Simulation summary

We ran r2SCAN+rVV10 on a substrate-free HfO2 film with a thickness of 8 cation layers, cut parallel to the (110) plane of the polar Pca21 crystal (polar c axis, 3 O adsorbed as peroxide per 36 Å² cell on each surface) (remark: not checked against measurements) and found that its cation interlayer distance d_1,2, counted from the higher-vacuum-level face is 1.606 Å, its cation interlayer distance d_2,3, counted from the higher-vacuum-level face is 2.026 Å, its cation interlayer distance d_3,4, counted from the higher-vacuum-level face is 1.599 Å, its cation interlayer distance d_4,5, counted from the higher-vacuum-level face is 2.031 Å, its cation interlayer distance d_5,6, counted from the higher-vacuum-level face is 1.579 Å and its cation interlayer distance d_6,7, counted from the higher-vacuum-level face is 2.043 Å.

We ran r2SCAN+rVV10 on a substrate-free Hf0.5Zr0.5O2 film with a thickness of 6 cation layers, cut parallel to the (010) plane of the polar Pca21 crystal (polar axis c, Hf and Zr in alternate planes, in-plane lattice relaxed, with areas as cut, bare) (remark: not checked against measurements) and found that its distance between cation planes 1 and 2, counting inward from the surface (average of top and bottom faces) is 2.261 Å, its distance between cation planes 2 and 3, counting inward from the surface (average of top and bottom faces) is 2.701 Å and its distance between cation planes 3 and 4, counting inward from the surface (average of top and bottom faces) is 2.324 Å.

We ran r2SCAN+rVV10 on a substrate-free ZrO2 film with a thickness of 8 cation layers, cut parallel to the (111) plane of the polar Pca21 crystal (polar c axis, bare surfaces) (remark: not checked against measurements) and found that its cation sublattice layer spacing L1–L2 (L1 at the positive face of the polarization P) is 2.950 Å, its cation sublattice layer spacing L2–L3 (L1 at the positive face of the polarization P) is 2.989 Å, its cation sublattice layer spacing L3–L4 (L1 at the positive face of the polarization P) is 2.987 Å, its cation sublattice layer spacing L4–L5 (L1 at the positive face of the polarization P) is 2.987 Å, its cation sublattice layer spacing L5–L6 (L1 at the positive face of the polarization P) is 2.986 Å and its cation sublattice layer spacing L6–L7 (L1 at the positive face of the polarization P) is 2.983 Å.